Calculated properties

baddeleyite-type HfO2, Sn_Hf–Cu_i complex, charge -1, atom: Sn with 6 O at 2.09 to 2.68 Å and 1 Cu at 2.42 Å, part of the defect by r2SCAN ΔSCF (remark: such values missed their lab check, which had only other elements) → Sn 3d core-level shift with respect to Sn_Hf in the 0 charge state -2.08 eV, initial-state term of ΔEB(Sn 3d) (reference: Sn on the Hf site, defect charge 0) -1.69 eV, final-state relaxation contribution to the Sn 3d BE shift (reference: Sn on the Hf sublattice at charge 0) -0.39 eV
zinc-blende InP (F-43m), Sn on In's site next to a vacancy of P, charge +2, atom: Sn with 3 P at 2.60 to 2.61 Å, part of the defect by HSE06 ΔSCF on r2SCAN geometries (remark: such values missed their lab check, which had only other elements; one k-point can split like atoms by about 0.3 eV) → Sn 3d core-level shift with respect to Sn_In in the +1 charge state -0.50 eV